{"formula": "the reaction Ru(dmpd)2* → Ru(dmpd)* + dmpd* on Ru(10-11)", "case": "dmpd: 2,4-dimethylpentadienyl", "xc": "r2SCAN+rVV10//rev-vdW-DF2", "remark": "this method puts whole depositions too far uphill", "reaction energy (each species adsorbed separately) [eV]": -4.23}
{"formula": "otherwise H-covered InN(0001)", "case": "reaction AlCH3(g) + NH2* → NH(AlH(CH3))* (insertion in a surface bond) at a surface In atom, H on three top atoms in four, a neighbouring In bears H, 1.30 nm² cell", "xc": "rev-vdW-DF2//r2SCAN+rVV10", "remark": "not checked against measurements; the surface rearranged as it relaxed", "reaction energy (from the separated reactants to the product) [eV]": -2.66}
{"formula": "AlH(CH3)2Cl* + RuCl3* -> Al(CH3)2Cl* + RuHCl3* on Al/Ru-terminated RuAl (110)", "xc": "RPBE//rev-vdW-DF2", "remark": "this method puts whole depositions too far uphill", "reaction energy (each species adsorbed separately) [eV]": -0.87}
{"formula": "amorphous Al2SiO5", "case": "reaction Al-O + H2 → Al-H + H-O of one molecule with one Al-O bond, at one 1.92 Å bond picked for a low transition state, with the attacked Al bonded to 5 O, and the leaving O to 3 Al at angles of 124° and 127° to the bond", "xc": "PBE0-D3(BJ) on r2SCAN+rVV10 geometries", "remark": "the same calculation in r2SCAN+rVV10 missed its lab check on reaction energies; a learned potential made the glass; the search is unsure in glasses with a metal", "reaction energy (from the free gas and the empty glass, negative if favourable) [eV]": 0.38}
{"formula": "H atom transfer from adsorbed CH3CH2CH2CH3 to the Al-terminated Ni2Al3(10-11) surface, leaving CH3CH2CH2CH2*", "xc": "r2SCAN+rVV10//rev-vdW-DF2", "remark": "not checked against measurements", "reaction energy (each species adsorbed separately) [eV]": -0.44}
{"formula": "amorphous La2O3", "case": "reaction La-O + H2O → La-OH + H-O of one molecule with one La-O bond, at one 2.39 Å bond picked for a low product, with the attacked La bonded to 6 O, and the leaving O to 3 La at angles of 105° and 106° to the bond", "xc": "rev-vdW-DF2 on r2SCAN+rVV10 geometries", "remark": "the same calculation in r2SCAN+rVV10 missed its lab check on reaction energies; a learned potential made the glass; other bonds change too; the search is unsure in glasses with a metal; the molecule falls apart with no barrier; the attacked bond doesn't fully break", "reaction energy (from the free gas and the empty glass, negative if favourable) [eV]": -1.89}
{"formula": "otherwise clean GaAs(001) c(4×4)α", "case": "reaction CH3* + H* → CH4(g) (recombinative desorption) at the two atoms of one dimer (Ga-CH3 and As-H), central dimer of the block, 1.28 nm² surface cell", "xc": "RPBE//r2SCAN+rVV10", "remark": "not checked against measurements; the surface rearranged as it relaxed", "reaction energy (to the separated products) [eV]": -0.68, "reaction energy (to the adsorbed products, before desorption) [eV]": -0.60, "desorption energy of the gaseous product [eV]": -0.08}
{"formula": "OH-terminated amorphous Ta2O5 (4.7 OH/nm²)", "case": "reaction O-H* + O-Ti(NMe2)3* → (O)2Ti(NMe2)2* + HNMe2 (later ligand exchange; following O-H* + Ti(NMe2)4 → O-Ti(NMe2)3* + HNMe2; the grafted Ti is bonded to two O and one OH of the surface), surface supercell of 1.27 nm²", "xc": "ωB97M-V//r2SCAN+rVV10", "remark": "not checked against measurements; one patch of a glass that a learned potential made", "reaction energy (to the separated products) [eV]": -0.26, "reaction energy (to the adsorbed products, before desorption) [eV]": -0.50, "desorption energy of the gaseous product [eV]": 0.24}
{"formula": "CH3CH2C* → CH3CHC* + H* on Al/Cu-terminated θ-CuAl2(101)", "xc": "optB88-vdW//rev-vdW-DF2", "remark": "not checked against measurements", "reaction energy (each species adsorbed separately) [eV]": -0.01}
{"formula": "bond scission of adsorbed Ni(CH2CHCH2) that gives Ni(CH2CHCH)* and H* on nickel (111)", "xc": "r2SCAN+rVV10//rev-vdW-DF2", "remark": "this method puts whole depositions too far uphill", "reaction energy (each species adsorbed separately) [eV]": -0.18}
{"formula": "Si(001)-2×1 topped by a layer of Ge and otherwise clean", "case": "reaction SiHCl* → SiCl* + H* (decomposition of an adsorbed fragment; the group's H moves to a surface Ge atom that is two bonds from its site) bridging the two atoms of one dimer (Ge and Ge), simulation cell of area 2.36 nm²", "xc": "rev-vdW-DF2//r2SCAN+rVV10", "remark": "not checked against measurements", "reaction energy [eV]": 0.20}
{"formula": "amorphous TiO2", "case": "reaction Ti-O + HCl → Ti-Cl + H-O of one molecule with one Ti-O bond, at one 1.92 Å bond picked for a low transition state, with the attacked Ti bonded to 5 O, and the leaving O to 3 Ti at angles of 101° and 131° to the bond", "xc": "r2SCAN+rVV10", "remark": "this method missed its lab check on reaction energies; a learned potential made the glass; other bonds change too; the search is unsure in glasses with a metal; the attacked bond doesn't fully break", "reaction energy (from the free gas and the empty glass, negative if favourable) [eV]": -0.02}
{"formula": "a-LaAlO3", "case": "reaction La-O + HBr → La-Br + H-O of one molecule with one La-O bond, one scissile bond of 2.45 Å picked for a low-energy TS, attacked La centre bearing 7 O, departing O bearing 1 Al and 2 La at 96° and 122° to the scissile bond", "xc": "r2SCAN+rVV10", "remark": "this method missed its lab check on reaction energies; a learned potential made the glass; other bonds change too; the search is unsure in glasses with a metal; the molecule falls apart with no barrier; the attacked bond doesn't fully break; includes a lasting rearrangement of the glass", "reaction energy (from the free gas and the empty glass, negative if favourable) [eV]": -0.99}
{"formula": "the reaction CH3OH* → CH2OH* + H* on Mo(321) precovered with 9.0 CO per nm²", "case": "1.11 nm² cell", "xc": "RPBE//rev-vdW-DF2", "remark": "not checked against measurements; the layer rearranges into a higher form than its reference, and a lower one may exist; the layer has a lower arrangement that the search missed; the search may have missed a lower arrangement of the layer", "reaction energy (each species adsorbed separately) [eV]": 0.63}
{"formula": "loss of the CH3CH(CH2)CH3 ligand from Al(CH3CH(CH2)CH3)F2* to form AlF2* and CH3CH(CH2)CH3* on the Al-terminated (100) surface of NiAl", "xc": "optB88-vdW//rev-vdW-DF2", "remark": "this method puts whole depositions too far uphill", "reaction energy (each species adsorbed separately) [eV]": 0.11}
{"formula": "OH/H-terminated AlN(10-10) (one OH per surface Al, one H per surface N)", "case": "reaction O-H* + TiCl4 → O-TiCl3* + HCl (first ligand exchange), simulation cell of area 0.93 nm²", "xc": "RPBE//r2SCAN+rVV10", "remark": "not checked against measurements; other bonds change too", "reaction energy (from the separated reactants to the separated products) [eV]": 0.23, "reaction energy (from the separated reactants to the adsorbed products, before desorption) [eV]": 0.30, "desorption energy of the gaseous product [eV]": -0.07}
{"formula": "the reaction SiH2Cl2* → SiHCl2* + H* on Si-terminated PtSi(011) (axes b < a < c) precovered with 3.8 CH2CHCH2 per nm²", "case": "1.58 nm² cell", "xc": "r2SCAN+rVV10//rev-vdW-DF2", "remark": "not checked against measurements", "reaction energy (each species adsorbed separately) [eV]": -0.63}
{"formula": "the reaction CHCCHC* → CCHC* + CH* on Ir(111) precovered with 5.8 O per nm²", "case": "1.03 nm² cell", "xc": "optB88-vdW//rev-vdW-DF2", "remark": "not checked against measurements", "reaction energy (each species adsorbed separately) [eV]": 0.09}
{"formula": "a-HfAl2O5", "case": "reaction Hf-O + H2 → Hf-H + H-O of one molecule with one Hf-O bond, min. found across such bonds", "xc": "rev-vdW-DF2 on r2SCAN+rVV10 geometries", "remark": "the same calculation in r2SCAN+rVV10 missed its lab check on reaction energies; a learned potential made the glass; the search is unsure in glasses with a metal; the attacked bond doesn't fully break", "reaction energy (from the free gas and the empty glass, negative if favourable) [eV]": 0.74}
{"formula": "the reaction Si2H6* + Br* → SiH3SiH2* + HBr* on Si-terminated NbSi2(10-12) precovered with 6.5 Br per nm²", "case": "1.53 nm² cell", "xc": "RPBE//rev-vdW-DF2", "remark": "not checked against measurements; the surface itself rearranges; an adsorbed state may be short-lived; the layer rearranges into a higher form than its reference, and a lower one may exist", "reaction energy (each species adsorbed separately) [eV]": 0.40}
{"formula": "bond scission of adsorbed PFO that gives PO* and F* on platinum (111)", "xc": "RPBE//rev-vdW-DF2", "remark": "not checked against measurements", "reaction energy (each species adsorbed separately) [eV]": 0.69}
{"formula": "a-WO3", "case": "reaction W-O + NH3 → W-NH2 + H-O of one molecule with one W-O bond, representative 1.7 Å W–O bond, attacked W with 5 O neighbours, leaving O with 1 W neighbours", "xc": "rev-vdW-DF2 on r2SCAN+rVV10 geometries", "remark": "the same calculation in r2SCAN+rVV10 missed its lab check on reaction energies; a learned potential made the glass; its cells are open ones, with large voids; the search is unsure in glasses with a metal; the attacked bond doesn't fully break", "reaction energy (from the free gas and the empty glass, negative if favourable) [eV]": -0.35}
{"formula": "the reaction AlH3(N(CH3)3)* → AlH3* + N(CH3)3* on Al/Cu-terminated η2-CuAl(001) (axes b < c < a)", "xc": "r2SCAN+rVV10//rev-vdW-DF2", "remark": "this method puts whole depositions too far uphill", "reaction energy (each species adsorbed separately) [eV]": 0.23}
{"formula": "a-ZnSnO3", "case": "reaction Sn-O + H2O → Sn-OH + H-O of one molecule with one Sn-O bond, one scissile bond (2.15 Å, chosen for a low TS), attacked Sn center bound to 6 O, leaving-group O to 2 Sn and 1 Zn at 102° and 103° to the scissile bond", "xc": "r2SCAN+rVV10", "remark": "this method missed its lab check on reaction energies; a learned potential made the glass; other bonds change too; the search is unsure in glasses with a metal; the attacked bond doesn't fully break", "reaction energy (from the free gas and the empty glass, negative if favourable) [eV]": -0.15}
{"formula": "a-SrTiO3", "case": "reaction Sr-O + NH3 → Sr-NH2 + H-O of one molecule with one Sr-O bond, min. found across such bonds", "xc": "r2SCAN+rVV10", "remark": "this method missed its lab check on reaction energies; a learned potential made the glass; the search is unsure in glasses with a metal; the attacked bond doesn't fully break", "reaction energy (from the free gas and the empty glass, negative if favourable) [eV]": 0.08}
{"formula": "the reaction Ru(Me-amd)2(CO)2* → Ru(CH3NC(CH3)NCH2)(Me-amd)(CO)2* + H* on Ru/Si-terminated CsCl-type RuSi(110)", "case": "Me-amd: N,N'-dimethylacetamidinate", "xc": "rev-vdW-DF2", "remark": "this method puts whole depositions too far uphill", "reaction energy (each species adsorbed separately) [eV]": -1.45}
{"formula": "reaction Hf(CH3O)(MeCp)2(CH3)* → Hf(cyclo[C(CH2)CHCHCHCH])(CH3O)(MeCp)(CH3)* + H* on Hf/N-terminated HfN(100)", "xc": "rev-vdW-DF2", "remark": "this method puts whole depositions too far uphill; an adsorbate's ring lies on the surface, and has nearly left its metal", "reaction energy (each species adsorbed separately) [eV]": -1.12}
{"formula": "adsorbate-free GaP(110)", "case": "etch step (*Cl)2(*PH)GaCl → the surface without it + GaCl3(g) (GaCl3 leaving; once the site has reacted with 3 HCl), cell area 1.25 nm²", "xc": "r2SCAN+rVV10", "remark": "not checked against measurements", "reaction energy (to the separated products) [eV]": 1.86}
{"formula": "bond cleavage in adsorbed SiBrI3 yielding SiBrI2* + I* on the Mo/Si termination of tetragonal MoSi2(110)", "xc": "RPBE//rev-vdW-DF2", "remark": "not checked against measurements", "reaction energy (each species adsorbed separately) [eV]": -0.84}
{"formula": "*CH3CNCH → *CH2CNCH + *H on the Co/Si-terminated CoSi2(110) facet", "xc": "r2SCAN+rVV10//rev-vdW-DF2", "remark": "not checked against measurements", "reaction energy (each species adsorbed separately) [eV]": 0.24}
{"formula": "hydroxylated wurtzite ZnO(0001) (5.6 nm⁻² bridging OH)", "case": "etch step *Zn + *OH + HF(g) + H2O(g) → *Zn-F + H2O(g) + H2O(g) (HF turning OH into H2O, with H2O as the proton's relay), in-plane cell area of 1.08 nm²", "xc": "rev-vdW-DF2//r2SCAN+rVV10", "remark": "not checked against measurements; the polar slab has an unscreened field", "reaction energy (from the separated reactants to the separated products, at the best site found) [eV]": -0.47}
{"formula": "the reaction SiH2Br2* → SiH2Br* + Br* on Sc/Si-terminated ScSi(010) (axes c < a < b)", "xc": "rev-vdW-DF2", "remark": "not checked against measurements; an adsorbate has partly split; a bond is so stretched that an adsorbate may be little more than its pieces", "reaction energy (each species adsorbed separately) [eV]": -0.73}